Simulation summary

## Ir(111) with 1.0 F/nm² on the terrace, etch step *IrF4 + *F → IrF5(g) (the Ir is an adatom, and takes F from the terrace), 1.02 nm^2 surface supercell
rev-vdW-DF2//r²SCAN+rVV10 results
remark: not checked against measurements; other bonds change too; the open-shell product is less sure
reaction energy to the separated products: 3.61 eV
desorption energy of the volatile product: 3.27 eV
desorption energy of the gaseous product from its lowest adsorbed form found: 3.45 eV

## elemental tantalum in Im-3m, no. 229, free-standing 2.98 nm thick (100) film, thickness 18 ML, temperature 300 K, current direction [001]
RPBE on rescaled r²SCAN geometries results
remark: not checked against measurements
ballistic electrical conductance per unit transverse length: 51.5 G₀/nm
ballistic conductance per unit cross-sectional area: 1.33 ×10¹⁵ S/m²
per-area ballistic conductance ratio (G/A)/(G/A)_bulk: 0.762
σ/σ_bulk (same constant τ): 0.659

## the aqueous cleavage of the Ge-Ge bond of GeH(GeH3)(SiH3)-GeH3 (a cluster model of SiGe) by HF, 3 further explicit waters, etchant at 1 mol/L, direct path with no adduct
LC-ωPBE-D3(BJ)/SMD//B3LYP-D4 results
remark: this method missed its lab check
relative Gibbs energy of the pre-reactive complex (25 °C, separated reactants as zero): 24.9 kJ/mol
ΔGTS vs. isolated reactants (Ge–F formation + Ge–Ge scission + 4 H transfers, T = 25 °C): 177.5 kJ/mol
relative Gibbs energy of the post-reaction complex (25 °C, separated reactants as zero): 39.5 kJ/mol

## amorphous Si3N4 with 4.3 NH2 and 4.3 NH per nm², reaction [C5H7O2]* + HfCp2Me2 → Me* + [C5H7O2]Hf(C5H5)2Me (HfCp2Me2 = bis(cyclopentadienyl)dimethylhafnium) at a full inhibitor layer of acetylacetone (enol) (bound by Hacac + NH2* → C5H7O2* + NH3; 3.4 per nm²), less one molecule per cell,, 1.16 nm² cell
rev-vdW-DF2//r²SCAN+rVV10 results
remark: not checked against measurements; from a constrained structure, not a true saddle; its edge-sharing tetrahedra may be unusually reactive; one patch of a glass that a learned potential made; the slab has a lower form
transition-state level, with the zero of energy at the separated reactants: 3.64 eV
surface reaction barrier starting from the adsorbed state: 4.34 eV

## single Ga atom on freestanding h-BN monolayer with a 21.8° tilt grain boundary of pentagon-heptagon (5-7) pairs containing B-B bonds
r²SCAN+rVV10 results
remark: not checked against measurements
energy barrier for penetration through the sheet from above, measured from the landing site: 4.57 eV
permeation barrier through the sheet from the lower side, relative to the adsorption site where the atom lands: 4.29 eV

## gas-phase reaction e + CF3NO → CF3N + O⁺ + 2e, parent molecule: trifluoronitrosomethane
r²SCAN-D4//ωB97X-D3(BJ) results
thermodynamic threshold (T = 0 K): 18.54 eV

## B + Rb system (two neutral atoms in free space), screened-to-unscreened ratio of the internuclear potential, for the lowest state found
scalar-relativistic r²SCAN results
remark: not checked against measurements
interatomic screening function at 0.4 Å separation: 0.122
interatomic screening function at 0.45 Å separation: 0.0995
interatomic screening function at 0.5 Å separation: 0.0824
interatomic screening function at 0.6 Å separation: 0.0587
interatomic screening function at 0.7 Å separation: 0.0434
interatomic screening function at 0.8 Å separation: 0.0322

## gas-phase dissociative ionization e⁻ + NiCl2(NMe3) → NiCl(NMe3)⁺ + Cl + 2 e⁻
B2GP-PLYP-D3(BJ)//ωB97X-D3(BJ) results
remark: not checked against measurements; an electronic state is unsure
thermodynamic threshold (T = 0 K): 10.75 eV